First-principles data

| compound | symmetry | method | result | experiment |
|---|---|---|---|---|
| yttrium oxyfluoride (YOF) | #129 | r2SCAN meta-GGA | ⟨ε_∞⟩ 3.715; static refractive index n(0) averaged over directions 1.927; signed birefringence (n_ε − n_ω) -0.047 | YOF (orthorhombic): refractive index 1.76 (at 589 nm) |
| Mg2Sc2Ni | Fmmm | DFT-LDA | electronic density of states near the Fermi level (within about 0.4 eV) 0.710 states/eV per atom | - |